Calculated properties

Within r2SCAN, AgTa4 (I4/m) is found to have a density ρ of 15.35 g cm⁻³, a mean nearest-neighbour distance of 2.819 Å, a length of lattice vector a of 7.245 Å, a c-axis length of 3.427 Å and an average distance from the Ta site to its 14 nearest neighbors of 3.046 Å. ZrZn2Sb (I-4m2) was studied in PET-OMAD-S (machine-learned potential), where its formation energy from the elements equals -0.34 eV per atom. Cu4In3Sb2Sn3 (R3m) was studied in MACE-MPA-0 (machine-learned potential), where its B0 equals 58 GPa. FeNiPd2 (P4/mmm) was studied in LDA (remark: doubtful), where its average Fermi velocity equals 2.680 10⁵ m/s. Within PBEsol, Ag2NbTa3W2 (Pmm2) (at 12 GPa) is found to have a calculated band gap of 0.00 eV. Within mTASK, H6Rb2Si (Fm-3m) (-3% biaxial strain in the (111) plane, other dimensions held) is found to have a hole effective mass (harmonic mean over directions) of 2.424 m₀. Within PET-OMat-S (machine-learned potential), Hf6RhRu (I4/mmm) is found to have a Hill shear modulus of 58.56 GPa, an isotropic Young's modulus in the Voigt–Reuss–Hill (VRH) scheme of 152.9 GPa, a C11 of 198.2 GPa, a C12 of 101.0 GPa, a C13 of 98.28 GPa and a C33 of 187.9 GPa. infinite-layer LaNiO2 (+1.6% uniaxial strain along [001]) was studied in HISS, where its calculated band gap equals 0.00 eV. BeCuSe2 (I-42d) (+1% uniaxial strain along [110], other dimensions held) was studied in r2SCAN, where its mean nearest-neighbour distance equals 2.273 Å, its d_min(Cu–first shell) equals 2.378 Å and its maximum distance from Cu to its first-shell neighbors equals 2.381 Å. Sc3RhNi2Ge3 (Amm2) was studied in r2SCAN, where its maximum distance from Sc to its first-shell neighbors equals 3.396 Å. Within Stillinger-Weber (force field), Cd2Zn5S7 (R3m) is found to have a V/N of 21.1 A^3/atom. Within HSE06, Hf2NbSe2Te4 (P3m1) (on the lattice of NbMo2Se2Te4) is found to have an electronic DOS in a window of about ±0.2 eV centered on the Fermi energy of 0.598 states/eV per atom. Within LDA, PbSe2Sn (Amm2) (+2% uniaxial strain along [010], other dimensions held) is found to have a calculated smallest direct gap of 0.477 eV. Within r2SCAN, FeSi-type chromium monogermanide (-1.5% uniaxial strain along [111]) (remark: doubtful) is found to have an energy difference ΔE with respect to the unstrained lattice of 1.843 meV atom⁻¹ and a uniaxial stress (tension positive) of -2.701 GPa. Ag2AlGaO4 (P2/m) was studied in optB86b-vdW, where its V/N equals 11.6 A^3/atom. Within r2SCAN, La3Ga5SnO14 (P321) (-3% biaxial strain in the (0001) plane) is found to have an energy difference ΔE with respect to the unstrained lattice of 17.80 meV atom⁻¹ and an average in-plane normal stress (+ tensile, − compressive) of -7.098 GPa. Within MACE-MPA-0 (machine-learned potential), FeRhNi6 (Fmmm) is found to have a Hill shear modulus of 91.24 GPa, an isotropic Young's modulus in the Voigt–Reuss–Hill (VRH) scheme of 238.6 GPa, a VRH Poisson's ratio of 0.307, a polycrystalline longitudinal sound velocity of 5.978 km/s, a S-wave velocity of the polycrystalline material of 3.153 km/s and a Debye temperature ΘD from the average sound velocity of 464.2 K. Al3MgRh4 (Cmmm) (+1.5% biaxial strain in the (001) plane, other dimensions held) was studied in r2SCAN, where its mean nearest-neighbour distance equals 2.601 Å, its d_min(Rh–first shell) equals 2.585 Å and its maximum distance from Rh to its first-shell neighbors equals 3.155 Å. bismuth tantalate (Cmcm) was studied in LDA (remark: doubtful: it includes the strain energy of another functional's geometry), where its formation energy from the elements equals -2.31 eV per atom. Within rev-vdW-DF2, MgCd5Se2Te4 (P3m1) is found to have a hole effective mass (harmonic mean over directions) of 0.204 m₀. strontium digallide (P6/mmm) (+3% uniaxial strain along [1-100]) was studied in PBEsol, where its V/N equals 25.5 A^3/atom. Within r2SCAN, calcium tin oxide (P4/mbm) is found to have a median of the optical transition energies of 9.200 eV. Within MGGAC, Cu3Nb (Pm-3m) (on the lattice of NbRu3) (remark: doubtful) is found to have a magnetic moment per atom of 0.00 μB per atom. ordered ZnS0.5Se0.5 (Cm) was studied in r2SCAN, where its V/N equals 21.1 A^3/atom.